First-principles data

Compound  Symmetry  Functional  Distance to the next valence band [eV]
Ag2Zr(PO4)2  P-3  DFT (r2SCAN)  0.00
ordered Cs0.5K1.5AgP  Pm, No. 6  r2SCAN+rVV10  0.14
RbTlHg2F8  P2/m, No. 10  DFT (r2SCAN)  0.03
RbSr2NbO5  Immm, No. 71  DFT (r2SCAN)  0.14
Pb2SnS4  Cmmm, No. 65  r2SCAN+rVV10  1.45
KAlB14  Imma  DFT (r2SCAN)  0.19
SrCuAs  I41md, No. 109  DFT (r2SCAN)  0.46
Lu4O4Se3  Amm2  DFT (r2SCAN)  0.37
Rb2AuBr5  I4mm  r2SCAN+rVV10  0.00
MgNb2O4  Pbcm, No. 57  DFT (r2SCAN)  0.49
C10H7ClN4O7  P-1, No. 2  r2SCAN+rVV10  0.00
TlCa2BiCl8  P2/m, No. 10  r2SCAN+rVV10  0.95
Ca3AsN  Pnma, No. 62  DFT (r2SCAN)  0.00
ordered CsMg0.5Zn0.5As  Ibam, No. 72  r2SCAN+rVV10  0.00
Ba3LaZnWReO12  R3m, No. 160  DFT (r2SCAN)  0.00
aphthitalite (K1.5Na0.5SO4)  -  DFT (r2SCAN)  0.00
Na3AlP2  Ibam, No. 72  DFT (r2SCAN)  0.16
CsLa2AgS4  Cmcm, No. 63  r2SCAN+rVV10  0.00
Sr2TeAt2  P-3m1, No. 164  r2SCAN+rVV10  0.02
ordered BaTe0.25Se0.25S0.5  P2/m, No. 10  r2SCAN+rVV10  0.03
C16H14O6  Pba2, No. 32  r2SCAN+rVV10  0.00
calcium orthogermanate (Ca2GeO4)  P21/c, No. 14  DFT (r2SCAN)  0.00
GaPaS4  I41/amd  DFT (r2SCAN)  0.10
BaZn2O3  Immm, No. 71  DFT (r2SCAN)  0.26